DFT results

Pt(MeCp)Me3 adsorbed on bare W(110), associative (non-dissociative) adsorption at 0.88 nm⁻²
functional: r2SCAN+rVV10
remark: partly dissociated, with a bond stretched by over 18%; at best metastable, as a reacted form is lower in r2SCAN+rVV10
shortest Pt_ads–W_surf bond distance: 2.83 angstrom
shortest C_ads–W_surf bond distance: 2.19 angstrom
shortest H_ads–W_surf bond distance: 1.91 angstrom
maximum adsorption-induced Pt–C bond length change: 0.715 angstrom
maximum adsorption-induced C–H bond length change: 0.124 angstrom
largest adsorption-induced change in C-C bond length: 0.108 angstrom